Simulation summary

| Formula | System | Functional | Remark | Mean initial-state Hf 4f binding-energy shift (relative to the mean line 3 to 5.5 Å from the metal in the amorphous HfO2) [eV] | Lowest initial-state Hf 4f binding-energy shift (relative to the mean line 3 to 5.5 Å from the metal in the amorphous HfO2) [eV] | Highest initial-state Hf 4f binding-energy shift (relative to the mean line 3 to 5.5 Å from the metal in the amorphous HfO2) [eV] |
|---|---|---|---|---|---|---|
| amorphous HfO2 between TiN(001) electrodes | model's 4 Hf atoms bonded to eight O in the amorphous HfO2 in a stack | PBEsol on r2SCAN geometries | atoms' shifts narrowly missed their lab check; one small model of the interface; the stack has a lower, rebuilt form; the shift's zero is unsure by a few tenths of an eV; the frozen core made Hf's shifts 21% too large in test molecules | 0.38 | 0.21 | 0.52 |